Calculated properties

- Hf4Mn3Co [P2/m]: r2SCAN Hf 5d PDOS at EF (states/eV/Hf atom) 0.73, Mn 3d PDOS at EF (states/eV/Mn atom) 0.54, Co 3d PDOS at EF (states/eV/Co atom) 0.22
- CuIrZrMg [F-43m]: r2SCAN Zr 4d PDOS at EF (states/eV/Zr atom) 0.94, Ir 5d PDOS at EF (states/eV/Ir atom) 0.48, Cu 3d PDOS at EF (states/eV/Cu atom) 0.16
- AlGa3Cu4Sc2 [P-4m2]: r2SCAN Sc 3d PDOS at EF (states/eV/Sc atom) 0.97, Cu 3d PDOS at EF (states/eV/Cu atom) 0.12, Ga 4s PDOS at EF (states/eV/Ga atom) 0.037, Ga 4p PDOS at EF (states/eV/Ga atom) 0.51, Al 3p PDOS at EF (states/eV/Al atom) 0.29
- Pt7Sc3Si4 [C2/m]: r2SCAN Sc 3d PDOS at EF (states/eV/Sc atom) 0.57, Pt 5d PDOS at EF (states/eV/Pt atom) 0.26, Si 3p PDOS at EF (states/eV/Si atom) 0.33
- Cu2BiS3 [Fdd2]: r2SCAN Bi 6s PDOS at EF (states/eV/Bi atom) 0.079, Bi 6p PDOS at EF (states/eV/Bi atom) 0.090, Cu 3d PDOS at EF (states/eV/Cu atom) 0.71, S 3p PDOS at EF (states/eV/S atom) 0.74
- SnMoV4 [Cmmm]: r2SCAN V 3d PDOS at EF (states/eV/V atom) 0.94, Mo 4d PDOS at EF (states/eV/Mo atom) 0.46, Sn 5s PDOS at EF (states/eV/Sn atom) 0.042, Sn 5p PDOS at EF (states/eV/Sn atom) 0.14
- Sc5SbTe5 [C2/m]: r2SCAN+rVV10 Sc 3d PDOS at EF (states/eV/Sc atom) 0.77, Sb 5s PDOS at EF (states/eV/Sb atom) 0.003, Sb 5p PDOS at EF (states/eV/Sb atom) 0.065, Te 5s PDOS at EF (states/eV/Te atom) 0.002, Te 5p PDOS at EF (states/eV/Te atom) 0.057
- AuPt3Pd [C2/m]: r2SCAN Pd 4d PDOS at EF (states/eV/Pd atom) 1.07, Pt 5d PDOS at EF (states/eV/Pt atom) 1.18, Au 5d PDOS at EF (states/eV/Au atom) 0.28
- Ga5PtIrLa [Imm2]: r2SCAN La 5d PDOS at EF (states/eV/La atom) 0.32, La 4f PDOS at EF (states/eV/La atom) 0.12, Ir 5d PDOS at EF (states/eV/Ir atom) 0.39, Pt 5d PDOS at EF (states/eV/Pt atom) 0.16, Ga 4s PDOS at EF (states/eV/Ga atom) 0.039, Ga 4p PDOS at EF (states/eV/Ga atom) 0.21
- In2AuRh [P4/mmm]: r2SCAN Rh 4d PDOS at EF (states/eV/Rh atom) 0.82, Au 5d PDOS at EF (states/eV/Au atom) 0.081, In 5s PDOS at EF (states/eV/In atom) 0.14, In 5p PDOS at EF (states/eV/In atom) 0.26
- Sn2Au3 [P-3m1]: r2SCAN Au 5d PDOS at EF (states/eV/Au atom) 0.085, Sn 5s PDOS at EF (states/eV/Sn atom) 0.084, Sn 5p PDOS at EF (states/eV/Sn atom) 0.41
- Ni9FeGe2 [P4/mmm]: r2SCAN Fe 3d PDOS at EF (states/eV/Fe atom) 0.081, Ni 3d PDOS at EF (states/eV/Ni atom) 0.52, Ge 4s PDOS at EF (states/eV/Ge atom) 0.021, Ge 4p PDOS at EF (states/eV/Ge atom) 0.12
- EuSi2 [I41/amd]: r2SCAN Eu 5d PDOS at EF (states/eV/Eu atom) 0.24, Eu 4f PDOS at EF (states/eV/Eu atom) 0.38, Si 3p PDOS at EF (states/eV/Si atom) 0.13
- TiNiCuGa [F-43m]: r2SCAN Ti 3d PDOS at EF (states/eV/Ti atom) 0.81, Ni 3d PDOS at EF (states/eV/Ni atom) 0.37, Cu 3d PDOS at EF (states/eV/Cu atom) 0.14, Ga 4s PDOS at EF (states/eV/Ga atom) 0.010, Ga 4p PDOS at EF (states/eV/Ga atom) 0.19
- Ga3ZnNb12 [Pmmm]: r2SCAN Nb 4d PDOS at EF (states/eV/Nb atom) 1.47, Zn 3d PDOS at EF (states/eV/Zn atom) 0.048, Ga 4s PDOS at EF (states/eV/Ga atom) 0.044, Ga 4p PDOS at EF (states/eV/Ga atom) 0.41
- Ag6SrSb2 [P4/mmm]: r2SCAN Sr 4d PDOS at EF (states/eV/Sr atom) 0.24, Ag 4d PDOS at EF (states/eV/Ag atom) 0.048, Sb 5s PDOS at EF (states/eV/Sb atom) 0.043, Sb 5p PDOS at EF (states/eV/Sb atom) 0.53
- IrSn4 [P3121]: r2SCAN Ir 5d PDOS at EF (states/eV/Ir atom) 0.19, Sn 5s PDOS at EF (states/eV/Sn atom) 0.061, Sn 5p PDOS at EF (states/eV/Sn atom) 0.19
- PdYSi2 [Cmcm]: r2SCAN Y 4d PDOS at EF (states/eV/Y atom) 0.51, Pd 4d PDOS at EF (states/eV/Pd atom) 0.15, Si 3p PDOS at EF (states/eV/Si atom) 0.21
- NiNb2S5 [Cmcm]: r2SCAN+rVV10 Ni 3d PDOS at EF (states/eV/Ni atom) 0.20, Nb 4d PDOS at EF (states/eV/Nb atom) 0.28, S 3p PDOS at EF (states/eV/S atom) 0.066
- Pd3Zn [I4/mmm]: r2SCAN Pd 4d PDOS at EF (states/eV/Pd atom) 0.61, Zn 3d PDOS at EF (states/eV/Zn atom) 0.006
- Tl2Te2Se3 [C2/m]: r2SCAN+rVV10 Tl 6s PDOS at EF (states/eV/Tl atom) 0.040, Tl 6p PDOS at EF (states/eV/Tl atom) 0.064, Te 5s PDOS at EF (states/eV/Te atom) 0.019, Te 5p PDOS at EF (states/eV/Te atom) 0.48, Se 4p PDOS at EF (states/eV/Se atom) 0.26
- RuLa4Si [C2/c]: r2SCAN La 5d PDOS at EF (states/eV/La atom) 0.70, La 4f PDOS at EF (states/eV/La atom) 0.068, Ru 4d PDOS at EF (states/eV/Ru atom) 0.30, Si 3p PDOS at EF (states/eV/Si atom) 0.20
- Ti2Sr2O5 [C2/m]: r2SCAN+U Sr 4d PDOS at EF (states/eV/Sr atom) 0.061, Ti 3d PDOS at EF (states/eV/Ti atom) 0.31, O 2p PDOS at EF (states/eV/O atom) 0.024
- Ta2WCo9 [P4/mmm]: r2SCAN Ta 5d PDOS at EF (states/eV/Ta atom) 0.081, W 5d PDOS at EF (states/eV/W atom) 0.098, Co 3d PDOS at EF (states/eV/Co atom) 0.55
- PdRh2Sb [I4/mmm]: r2SCAN Rh 4d PDOS at EF (states/eV/Rh atom) 1.17, Pd 4d PDOS at EF (states/eV/Pd atom) 0.85, Sb 5s PDOS at EF (states/eV/Sb atom) 0.026, Sb 5p PDOS at EF (states/eV/Sb atom) 0.18
- Sn3CuLa3 [C2/m]: r2SCAN La 5d PDOS at EF (states/eV/La atom) 0.70, La 4f PDOS at EF (states/eV/La atom) 0.050, Cu 3d PDOS at EF (states/eV/Cu atom) 0.071, Sn 5s PDOS at EF (states/eV/Sn atom) 0.014, Sn 5p PDOS at EF (states/eV/Sn atom) 0.22
- Rh5ZnGa4 [P4/mmm]: r2SCAN Rh 4d PDOS at EF (states/eV/Rh atom) 0.23, Zn 3d PDOS at EF (states/eV/Zn atom) 0.008, Ga 4s PDOS at EF (states/eV/Ga atom) 0.038, Ga 4p PDOS at EF (states/eV/Ga atom) 0.088
- Ni2PdPt3 [P4/mmm]: r2SCAN Ni 3d PDOS at EF (states/eV/Ni atom) 1.02, Pd 4d PDOS at EF (states/eV/Pd atom) 0.68, Pt 5d PDOS at EF (states/eV/Pt atom) 0.59
- Sc3BSb [Pm-3m]: r2SCAN Sc 3d PDOS at EF (states/eV/Sc atom) 0.77, B 2p PDOS at EF (states/eV/B atom) 0.049, Sb 5s PDOS at EF (states/eV/Sb atom) 0.002, Sb 5p PDOS at EF (states/eV/Sb atom) 0.014
- Rh5Ta3 [Cmmm]: r2SCAN Ta 5d PDOS at EF (states/eV/Ta atom) 0.81, Rh 4d PDOS at EF (states/eV/Rh atom) 0.50
- NiAs-type NiTe [P63/mmc]: r2SCAN Ni 3d PDOS at EF (states/eV/Ni atom) 0.68, Te 5s PDOS at EF (states/eV/Te atom) 0.050, Te 5p PDOS at EF (states/eV/Te atom) 0.44
- VCoIrZn [F-43m]: r2SCAN V 3d PDOS at EF (states/eV/V atom) 0.75, Co 3d PDOS at EF (states/eV/Co atom) 0.38, Ir 5d PDOS at EF (states/eV/Ir atom) 0.26, Zn 3d PDOS at EF (states/eV/Zn atom) 0.011